Simulation summary

orthorhombic calcium bismuth tantalate, (511)-oriented surface
functional: DFT-r2SCAN
E_surf: 1.08 J m-2

digallium trisulfide (space group R-3m, #166)
functional: r2SCAN+D4
E_exfol: 17.3 meV/Å^2
E_exf (no vdW term): 2.73 meV/Å^2

Sc3SiS2 (space group Cmcm)
functional: DFT-HSE06
computed bandgap: 0.00 eV

Pt2ZnAl (space group Fm-3m, #225), (221)-oriented surface
functional: DFT-r2SCAN
E_surf: 1.37 J m-2

ZrNbGa (space group P63/mmc, #194), (11-20)-oriented surface
functional: r2SCAN+rVV10
E_surf: 2.27 J m-2

Zn2GaPN4 (space group Pmn21, #31)
functional: DFT-HSE06
computed Eg^dir: 3.65 eV

fcc cobalt metal, treated as non-magnetic
functional: DFT-r2SCAN
density: 9.88 g/cc
atomization energy per atom: 4.20 eV/atom
total DOS at the Fermi energy: 1.853 per eV per atom
experiment: Co (fcc, Fm-3m): density 8.8 g/cm³ (298 K), cohesive energy 440 kJ/mol (heat of atomization at 298 K)

Ag3ZnIn3 (space group R-3, #148)
functional: DFT-r2SCAN
shear modulus μ: 26 GPa
Young modulus: 68 GPa

Pb2SbI (space group R-3m, #166), nitrogen interstitial (N_i)
functional: the study of a defect (r2SCAN+rVV10, against HSE06's band edges)
mid-gap defect formation energy in the most favourable chemical-potential limit: 2.33 eV
formation energy of the interstitial with the Fermi level at midgap, referenced to the pure element: 1.30 eV

BaAg2GeTe4 (space group I-42m, #121), (001)-oriented surface
functional: DFT-r2SCAN
E_surf: 0.24 J m-2

CoAl3O6 (space group R3)
functional: r2SCAN+U
magnetization M: 0.00 μB per atom

LaIn15Te8Se16 (space group P1), no spin
functional: HSEsol
density: 4.99 g/cc

La3Cr2N6 (space group I4/mmm, #139)
functional: r2SCAN+rVV10
volume: 13.4 A^3/atom

chalcopyrite AuInTe2, (102)-oriented surface
functional: r2SCAN+rVV10
E_surf: 0.36 J m-2

LiFe47Ge16 (space group I4/mmm, #139)
functional: DFT-r2SCAN
magnetization M: 1.92 μB per atom

Ca3GeSi2O9 (space group P-1)
functional: DFT-r2SCAN
computed bandgap: 5.12 eV

CoSb2-type rhodium diphosphide
functional: DFT-r2SCAN
shear modulus μ: 119 GPa
Young modulus: 293 GPa

Na3Co2SbO6 (space group C2/m)
functional: r2SCAN+U
volume: 11.1 A^3/atom

NdAsTe (space group Pnma, #62)
functional: r2SCANh
remark: 4f levels left out
computed Eg^dir: 0.57 eV
computed SOC-corrected band gap: 0.51 eV

ScInSe2 (space group R-3m, #166), (0001)-oriented surface
functional: DFT-r2SCAN
valence band maximum below the vacuum level: 4.53 eV

SrPd2Pt3 (space group P6/mmm, #191)
functional: DFT-PBEsol
mean formation energy of a set of vacancies: 1.77 eV

La3Pd4Ga7 (space group C2/m, #12), (001)-oriented surface
functional: r2SCAN+rVV10
work function: 3.85 eV

Mg2CdSe3 (space group Cc, #9), neutral magnesium-site vacancy (VMg), at the Mg-rich extreme
functional: DFT-r2SCAN
formation energy: 5.52 eV

ZrTaN (space group P4/nmm, #129)
functional: r2SCAN+rVV10
density: 11.03 g/cc
formation energy with respect to competing phases: 36 meV per atom
atomization energy per atom: 7.70 eV/atom
total DOS at the Fermi energy: 0.47 per eV per atom